Formula, Case, Functional, Al-O bond length within the adsorbate [Å], Longest C-F bond length within the adsorbate [Å]
Al(hfac) adsorbed on Rh(100), hfac: hexafluoroacetylacetonate, rev-vdW-DF2, 1.76, 1.37